{"formula": "monoclinic (P21/c) HfO2 with Al on 12.5% of the cation sites and Nb on 12.5% of the cation sites", "case": "stress-free, one quasi-random Hf24Al4Nb4O64 cell", "xc": "r²SCAN+rVV10", "mean Born effective charge of Al [e]": 3.43, "mean Born effective charge of Hf [e]": 5.16, "mean Born effective charge of Nb [e]": 6.07, "mean Born effective charge of O [e]": -2.53}